First-principles data

symmetric Σ5 [001] tilt grain boundary on the (310) plane of CsCl-type NiAl containing Mo in place of Al, boundary loaded with 1.29 solute atoms per nm² by r²SCAN -> shortest Mo-Ni distance 2.60 Å, shortest Mo-Al distance 2.77 Å, expansion normal to the boundary, relative to the clean one 0.02 Å